First-principles data

Q: What does DFT (PBE) give for Hf2B2O7 (space group C2/m)?
A: The formation energy is -2.86 eV/atom.

Q: What does HSE06 hybrid DFT give for (H3O)Cl·H2O (space group Pm)?
A: The computed band gap is 6.57 eV.